According to HSE06 ΔSCF on r²SCAN+rVV10 geometries, a C atom (bonded to 3 H and Hf) of intact adsorbed Hf(MeCp)2Me(OMe) on dried amorphous SiO2, with strained, exposed Si and 1.4 free OH per nm² (coverage 0.69 per nm²) (remark: not checked against measurements; one small patch, and a learned potential made the glass; the surface is metastable, as it has a lower form) has a core-level C 1s binding-energy shift (relative to C bonded to 3 H and Hf in gaseous Hf(MeCp)2Me(OMe)) of -0.01 eV.